First-principles data

formula & system & theory & remark & result \\
\hline
HF on RuAl(100) with Al termination and an F precoverage of 14.9 per nm² & 1.07 nm² cell & optB88-vdW//rev-vdW-DF2 & the same calculation in rev-vdW-DF2 missed its lab check on clean surfaces; the surface itself rearranges & adsorption energy (negative if bound) -0.35 eV \\
Co(CH2CHCH2)(CO)3 adsorbed on Si-terminated CoSi2(111) precovered with 8.1 H per nm² & 1.49 nm² cell & rev-vdW-DF2 & this method missed its lab check on clean surfaces; the layer has a lower arrangement that the search missed & adsorption energy (negative if bound) -1.28 eV \\
SiH4 adsorbed on Si-terminated tetragonal WSi2(112) precovered with 6.4 Br per nm² & 1.24 nm² cell & r2SCAN+rVV10//rev-vdW-DF2 & the same calculation in rev-vdW-DF2 missed its lab check on clean surfaces; the surface itself rearranges; the layer has a lower arrangement that the search missed & adsorption energy (negative if bound) -0.24 eV; change in adsorption energy from the clean surface (positive if weaker) -0.01 eV \\
Hf(NMe2)4 adsorbed on AlN(10-10), with one OH on each top Al and one H on each top N & coverage 1.08 per nm², intact & rev-vdW-DF2//r2SCAN+rVV10 & not checked against measurements; the surface is metastable, as it has a lower form; at best metastable, as a reacted form is lower in r2SCAN+rVV10 & adsorption energy (negative if bound) -1.11 eV \\
Si$_{2}$H$_{6}$ on Mo(321) with 10.8 preadsorbed F atoms per nm² & 1.11 nm² cell & RPBE//rev-vdW-DF2 & the same calculation in rev-vdW-DF2 missed its lab check on clean surfaces; an adsorbate has partly split; an adsorbed state may be short-lived; it may split as it lands & adsorption energy (negative if bound) 0.33 eV; change in adsorption energy from the clean surface (positive if weaker) 2.20 eV \\
SiF4 adsorbed on Si-terminated NbSi2(10-12) precovered with 5.2 Cl per nm² & 1.53 nm² cell & optB88-vdW//rev-vdW-DF2 & the same calculation in rev-vdW-DF2 missed its lab check on clean surfaces & adsorption energy (negative if bound) -0.34 eV; change in adsorption energy from the clean surface (positive if weaker) -0.04 eV \\
HfCp(NMe2)3 adsorbed on Si(111), with one Cl on each top Si atom & coverage 0.87 per nm², intact & HSE06-D3//r2SCAN+rVV10 & not checked against measurements; the gap nearly closes, so it's sensitive to the cell and method & adsorption energy (negative if bound) -0.66 eV \\
SiCl$_{3}$CH$_{3}$ adsorbed on the (010) surface of NiSi with mixed Ni/Si termination (lattice parameters b < a < c) & - & r2SCAN+rVV10//rev-vdW-DF2 & the same calculation in rev-vdW-DF2 missed its lab check & adsorption energy (negative if bound) -0.49 eV; formation energy (against CH4(g), SiH4(g), HCl(g) and H2(g)) -2.98 eV \\
SiH4 adsorbed on Si-terminated C54-TiSi2(111) precovered with 15.4 F per nm² & 1.36 nm² cell & optB88-vdW//rev-vdW-DF2 & the same calculation in rev-vdW-DF2 missed its lab check on clean surfaces; the surface itself rearranges; the layer rearranges into a lower form than its reference; the layer has a lower arrangement that the search missed; may include a further rebuilding of the surface & adsorption energy (negative if bound) -0.35 eV \\
HI on Rh(111) in the presence of preadsorbed acac (1.9 ligands/nm²) & 1.57 nm² cell, acac: acetylacetonate & RPBE//rev-vdW-DF2 & the same calculation in rev-vdW-DF2 missed its lab check on clean surfaces & adsorption energy (negative if bound) 0.15 eV \\
SiHMe3 adsorbed on bare rutile TiO2(110) & coverage 0.87 per nm², intact & HSE06-D3//r2SCAN+rVV10 & not checked against measurements; depends on the slab's thickness; at best metastable, as a reacted form is lower in r2SCAN+rVV10 & adsorption energy (negative if bound) -1.12 eV \\
Ti(N(CH3)2)2Cl2 adsorbed on Al-terminated Al3Ti(110) precovered with 2.9 N(CH3)2 per nm² & 1.4 nm² cell & rev-vdW-DF2 & this method missed its lab check on clean surfaces; the layer rearranges into a higher form than its reference, and a lower one may exist & adsorption energy (negative if bound) -0.65 eV; change in adsorption energy from the clean surface (positive if weaker) 1.52 eV \\